DFT results

r²SCAN run on Mg4RhCu (I422) finished: density of states within about 0.2 eV of the Fermi level = 0.221 states/eV per atom
r²SCAN run on Y3Ru2Ni (P4/mmm), (101) surface, 9.6 Å film finished: density of states within about 0.2 eV of the Fermi level = 0.626 states/eV per atom
PBEsol run on Cu5Sb (C2/m), (010) surface, 7.5 Å film (remark: doubtful) finished: density of states within about 0.2 eV of the Fermi level = 0.232 states/eV per atom
PBEsol run on Pd6CuAs (100) (I4/mmm), 8.1 Å thick film finished: density of states within about 0.2 eV of the Fermi level = 0.795 states/eV per atom
TASK run on Ti2TaMn3 (P4/mmm) finished: density of states within about 0.2 eV of the Fermi level = 0.865 states/eV per atom
AM05 run on CaGe2, (11-20) film, about 10 Å thick finished: density of states within about 0.2 eV of the Fermi level = 0.547 states/eV per atom
r²SCAN run on TaV2Ru (F-43m), (110) surface, 6.5 Å film finished: density of states within about 0.2 eV of the Fermi level = 1.125 states/eV per atom
r²SCAN run on IrCoGe4 (101) (P4/mmm), 10.0 Å thick film finished: density of states within about 0.2 eV of the Fermi level = 0.624 states/eV per atom
r²SCAN run on PtZn3 (100) (Pmmn), 6.5 Å thick film finished: density of states within about 0.2 eV of the Fermi level = 0.347 states/eV per atom
r²SCAN run on CaY3Bi4 (010) (P2/c), 8.8 Å thick film finished: density of states within about 0.2 eV of the Fermi level = 0.401 states/eV per atom
BLYP run on PtPdAgB (R3m), (11-20) surface, 9.2 Å film finished: density of states within about 0.2 eV of the Fermi level = 0.318 states/eV per atom
LDA run on MnNi2Al3 (110) (P4/mmm), 7.9 Å thick film finished: density of states within about 0.2 eV of the Fermi level = 0.449 states/eV per atom, spin polarisation near the Fermi level = -10.78 %, largest spin moment on one atom = 3.346 μB